Simulation summary

HO2⁻-mediated cleavage of the Si-N bond of the silicon nitride cluster model Si(NH2)(OH)2-N(SiH3)2 in water, the O-O bond of HO2⁻ staying intact, 3 additional explicit H₂O, etchant at 1 mol L⁻¹, associative reaction path by PBE0-D3(BJ)/SMD//B3LYP-D4 (remark: this method missed its lab check) -> Gibbs energy of the reactant complex relative to the separated reactants (25 °C) -17.2 kJ/mol, Gibbs energy of the first transition state relative to the separated reactants (Si-O forms, 25 °C) 41.8 kJ/mol, Gibbs energy of the first intermediate relative to the separated reactants (adduct, 25 °C) 21.4 kJ/mol, Gibbs energy of the second transition state relative to the separated reactants (H transfer, 25 °C) 28.8 kJ/mol, Gibbs energy of the second intermediate relative to the separated reactants (adduct, 25 °C) 12.9 kJ/mol, Gibbs energy of the third transition state relative to the separated reactants (Si-O forms, 25 °C) 44.9 kJ/mol
gas-phase dissociation MgCp(tBu) → MgCp + tBu by ωB97M-V//ωB97X-D3(BJ) (remark: not checked against measurements) -> bond dissociation energy at 0 K 2.19 eV
pristine (-111) facet of m-ZrO2, recoil ejection of O from the surface, 1.33 nm² cell at 0 K, topmost O with 2 O-Zr bonds to the surface, kick at 50° from the outward normal and a random open azimuth by r2SCAN+rVV10 on r2SCAN geometries (remark: not checked against measurements) -> frozen-atom removal energy (to take neutral O far away with every atom frozen) 9.51 eV
TiSi2 (Cmcm), iron-on-silicon substitution (Fe_{Si}), lowest-energy inequivalent site, rich limits bounded by the elemental phases or spontaneous vacancy formation, competing compounds not considered by optB86b-vdW on r2SCAN geometries (remark: not checked against measurements) -> solution energy (Ti-rich, Fe from bulk Fe) -0.22 eV, solution energy (Si-rich, Fe from bulk Fe) 0.63 eV
cubic SrTiO3 (Pm-3m) doped with Ta on 12.5% of the Ti sites (2.1×10²¹ cm⁻³), neutral dopants arranged periodically, fixed undoped r2SCAN cell, without spin-orbit interaction by HSE06 on r2SCAN geometries (remark: this method missed its lab check; forms that distort the whole host were lower) -> Fermi level above the valence band edge 3.767 eV, optical effective mass of the electrons 0.681 m_e, unscreened plasma energy 2.06 eV
zincblende Ge0.5Si0.5, cobalt-on-germanium substitution (Co_{Ge}), ordered structure, neutral charge state with 1 unpaired electron by HSE06 (partly with r2SCAN force constants) + T-matrix (remark: not checked against measurements; leaves out scattering by the defect's spin or reorientation; rough, as its electronic state depends on the k-points; the real, disordered material conducts heat much less well) -> lowest resonant phonon-scattering frequency (sharp or broad, from the scattering phase shifts) 1.8 THz
amorphous In-Ga-Zn-O (In:Ga:Zn = 1:4:1), Ga atom (bonded to 4 O; 3.20 Å from the defect) at an O vacancy holding one H (charge +1; as H on metal; the missing O was bonded to 1 In and 2 Ga; nearest metals Ga at 1.8 Å, Ga at 1.9 Å, In at 2.4 Å, Ga at 3.2 Å and Ga at 3.5 Å) by LAK on r2SCAN geometries (remark: such values missed their lab check; a learned potential made the glass) -> quadrupole coupling C_Q of ⁷¹Ga -13.8 MHz
mono-H-terminated Si(111), one H per top-layer Si, etch step (*Si)SiI3 + I(g) → *Si• + SiI4(g) (I• breaking the last Si-Si back bond; once the site has reacted with 2 HI), in-plane supercell area: 1.15 nm2 by r2SCAN+rVV10 (remark: not checked against measurements; other bonds change too; without the halogen atom's spin-orbit coupling) -> reaction energy (from the separated reactants to the separated products) -1.58 eV